Within HSE06, CrPd2Ag in P4/mmm, no. 123 (under an applied pressure of 8 GPa) is found to have a magnetic moment per atom of 1.0 μB per atom. fluorite-type SiO2 in Fm-3m was studied in rSCAN (remark: doubtful: it includes the strain energy of another functional's geometry), where its energy relative to the P3121 phase equals 1292 meV/atom.